formula  symmetry  method  mixing energy relative to KZn$_2$BO$_3$Br$_2$ and KMg$_2$BO$_3$Br$_2$ in the R32 structure [meV atom⁻¹]
ZnMgKBO$_3$Br$_2$  #146  MS1  -2.741